Simulation summary

formula; space group; case; functional; work function [eV]
(0 1 3) NiIr2 surface; Immm; NM calculation; r2SCAN; 5.54
(0 0 1) Ca4Cu surface; C2/m; -; r2SCAN; 2.84
(01-11) Hf3MoZn2 surface; P-3m1; -; r2SCAN; 3.79
(1 1 4) Fe7Ga surface; I4/mmm; -; r2SCAN; 4.76
(1 3 1) PdAg5 surface; Cmmm; -; r2SCAN; 4.50
(1 1 4) Fe5Ga2Si surface; I4/mmm; -; r2SCAN; 4.65
(1 0 0) NiGaGe surface; F-43m; NM calculation; r2SCAN; 4.47
(10-17) Hf3Ti2Al3 surface; R-3m; -; r2SCAN; 3.74
(2 0 1) Pr3Mg7In4 surface; C2/m; -; r2SCAN+rVV10; 3.27
(1 1 3) Pd5CuIn2 surface; P4/mmm; -; r2SCAN; 4.57
Gd2Os3Al; P63/mmc; (10-11) surface; r2SCAN; 3.06
MoB; I41/amd; (001) surface; PBEsol; 4.74
(1 0 0) rock salt yttrium monosulphide surface; Fm-3m; -; r2SCAN; 2.25
(1 0 3) AgRuO4 surface; I4_1/a; -; r2SCAN; 5.26
Sc6SeS5; C2/m; (131) surface; r2SCAN; 2.73
(1 0 0) B1 indium mononitride surface; -; -; r2SCAN; 4.30